First-principles data

At the DFT (PBEsol) level, a neutral Se vacancy in rhombohedral GeSe [R3m] (32-atom cell, Ge-rich) shows an energy of formation of 1.65 eV. At the DFT (PBEsol) level, a neutral magnesium vacancy in Mg$_{2}$Si [Fm-3m, cubic] (Mg-rich environment, 24 atoms per supercell) (remark: doubtful) shows an energy of formation of 1.89 eV. At the PBE+D3(BJ) level, a neutral sulfur vacancy (site 4 of 4) in WSSe [P3m1, trigonal] (36-atom cell, μ$_{i}$ = μ$_{i}$(pure element)) shows an energy of formation of 3.64 eV. According to DFT (PBE), neutral hafnium on the zirconium site (4-fold site) in ordered Hf$_{0.25}$Zr$_{0.5}$Ti$_{0.25}$O$_{2}$ [I-4, tetragonal] (24-atom cell, μ$_{i}$ = μ$_{i}$(pure element)) (remark: doubtful: it includes the strain energy of another functional's geometry) has an energy of formation of 0.02 eV. According to DFT (PBEsol), a neutral Sc vacancy in rock-salt ScAs [Fm-3m] (32-atom cell, Sc-rich) has an energy of formation of 5.36 eV. At the PET-OMat-S (machine-learned potential) level, a neutral Ag interstitial in silver subfluoride (Ag2F) [P-3m1] (27-atom cell, Ag-rich) shows an energy of formation of 2.30 eV. At the PET-OMAD-S (machine-learned potential) level, a neutral selenium vacancy (site 1 of 4) in TiPtSe$_{4}$ [P-3m1, trigonal] (36-atom cell, μ$_{i}$ = μ$_{i}$(pure element)) (remark: doubtful: it includes the strain energy of another functional's geometry) shows an energy of formation of 2.03 eV. According to r2SCAN+rVV10, neutral magnesium on the yttrium site (next to 6 Mg and 6 Y) in MgY$_{2}$ [R32, rhombohedral] (Y-rich environment, 24 atoms per supercell) (remark: doubtful: it includes the strain energy of another functional's geometry) has an energy of formation of -0.02 eV. At the DFT (r2SCAN) level, neutral indium on the sodium site in Na$_{3}$AgIn$_{2}$ [Fd-3m, cubic] (24-atom cell, μ$_{i}$ = μ$_{i}$(pure element)) shows an energy of formation of 0.07 eV. According to r2SCAN+rVV10, neutral hafnium on the silver site in HfAgGa$_{2}$ [P4/mmm, tetragonal] (32-atom cell, μ$_{i}$ = μ$_{i}$(pure element)) (remark: doubtful: it includes the strain energy of another functional's geometry) has an energy of formation of -0.14 eV. At the DFT (PBEsol) level, a neutral native hydrogen interstitial in NaH [I4/mmm, tetragonal] (+1% biaxial (001) strain, 32-atom supercell, H-rich conditions) (remark: doubtful: it includes the strain energy of another functional's geometry) shows an energy of formation of 1.70 eV. At the DFT (r2SCAN) level, a neutral native germanium interstitial in Ca$_{2}$Ge [I4/mmm, tetragonal] (+1.5% biaxial (001) strain, 24-atom supercell, Ca-rich conditions) (remark: doubtful: it includes the strain energy of another functional's geometry) shows an energy of formation of 2.70 eV. At the MACE-MPA-0 (machine-learned potential) level, neutral selenium on the lead site in PbCdSSe [R3m, rhombohedral] (28-atom cell, μ$_{i}$ = μ$_{i}$(pure element)) (remark: doubtful: it includes the strain energy of another functional's geometry) shows an energy of formation of 1.72 eV. At the PBE+D3(BJ) level, a neutral S vacancy (site 1 of 3) in TiMoS3Te [P3m1] (24-atom cell, from the pure elements) shows an energy of formation of 1.79 eV. At the DFT (PBEsol) level, neutral gallium on the zinc site in spinel ZnGa$_{2}$O$_{4}$ [Fd-3m, cubic] (28-atom cell, μ$_{i}$ = μ$_{i}$(pure element)) shows an energy of formation of 0.80 eV. According to PET-OMat-S (machine-learned potential), a neutral In vacancy in ScInN2 [Pmmn] (32-atom cell, from the pure elements) has an energy of formation of 4.01 eV. According to DFT (PBE), a neutral barium vacancy in BaAg$_{2}$As$_{2}$ [I4/mmm, tetragonal] (25-atom cell, μ$_{i}$ = μ$_{i}$(pure element)) has an energy of formation of 3.07 eV. According to DFT (PBEsol), a neutral interstitial hydrogen atom in ordered Ge$_{0.1875}$Si$_{0.8125}$ [Cm, monoclinic] (Ge-rich environment, 32 atoms per supercell) has an energy of formation of 1.32 eV. According to WC, a neutral sulfur vacancy in In$_{2}$CS [R3m, rhombohedral] (28-atom cell, μ$_{i}$ = μ$_{i}$(pure element)) (remark: doubtful: it includes the strain energy of another functional's geometry) has an energy of formation of 2.33 eV. According to RPBE, a neutral In interstitial in Y2InN3 [I4/mmm] (30-atom cell, from the pure elements) (remark: doubtful: it includes the strain energy of another functional's geometry) has an energy of formation of 9.06 eV. At the DFT (PBEsol) level, a neutral germanium vacancy (next to 1 Ge and 3 Sn) in ordered Sn$_{0.25}$Ge$_{0.75}$ [P6$_{3}$mc, hexagonal] (Sn-rich environment, 32 atoms per supercell) (remark: doubtful) shows an energy of formation of 1.28 eV. According to DFT (r2SCAN), a neutral potassium vacancy (4-fold site) in K$_{3}$TaO$_{8}$ [I-42m, tetragonal] (24-atom cell, μ$_{i}$ = μ$_{i}$(pure element)) has an energy of formation of 4.64 eV. According to PET-MAD-S 1.6 (machine-learned potential), a neutral Pt vacancy in Re2RuPtSi2 [Pmn21] (24-atom cell, from the pure elements) has an energy of formation of 2.00 eV. At the DFT (LDA) level, a neutral germanium vacancy (site 1 of 2) in SnPbGe$_{2}$Se$_{4}$ [Pm, monoclinic] (32-atom cell, μ$_{i}$ = μ$_{i}$(pure element)) shows an energy of formation of 1.34 eV. According to DFT (LDA), a neutral silicon vacancy in ordered Ge$_{0.5}$Si$_{0.5}$O$_{2}$ [P-42$_{1}$m, tetragonal] (24-atom cell, μ$_{i}$ = μ$_{i}$(pure element)) (remark: doubtful: it includes the strain energy of another functional's geometry) has an energy of formation of 15.03 eV. According to DFT (LDA), a neutral tin vacancy (site 1 of 3) in ordered Sn$_{0.375}$Ge$_{0.625}$ [R3m, rhombohedral] (Ge-rich environment, 32 atoms per supercell) (remark: doubtful: it includes the strain energy of another functional's geometry) has an energy of formation of 2.53 eV. According to DFT (r2SCAN), a neutral Mg-on-Zn antisite (site 2 of 4) in Mg3Zn5O8 [Cm] (32-atom cell, from the pure elements) has an energy of formation of -2.46 eV. According to DFT (r2SCAN), a neutral aluminum vacancy (4-fold site) in PtCuAl$_{4}$ [R-3m, rhombohedral] (24-atom cell, μ$_{i}$ = μ$_{i}$(pure element)) (remark: doubtful: a label or description may not fit the structure that was computed) has an energy of formation of 2.17 eV. According to DFT (PBEsol), a neutral native strontium interstitial in SrCu$_{2}$Sb$_{2}$ [P4/nmm, tetragonal] (30-atom cell, μ$_{i}$ = μ$_{i}$(pure element)) has an energy of formation of 2.99 eV. At the PBE+D2 level, a neutral Nb-on-Mo antisite in NbMoS2Se2 [P-6m2] (24-atom cell, from the pure elements) (remark: doubtful: it includes the strain energy of another functional's geometry) shows an energy of formation of -0.30 eV. According to MACE-MPA-0+D3(BJ) (machine-learned potential), neutral selenium on the sulfur site (site 1 of 3) in ordered GaSe$_{0.625}$S$_{0.375}$ [P3m1, trigonal] (48-atom cell, μ$_{i}$ = μ$_{i}$(pure element)) has an energy of formation of 0.18 eV. At the DFT (PBEsol) level, a neutral interstitial oxygen atom in Al$_{2}$NP [P3m1, trigonal] (biaxially strained by -2% in the (0001) plane (ordered-cell indices), supercell of 36 atoms, chemical potentials of the pure elements) (remark: doubtful) shows an energy of formation of -2.01 eV.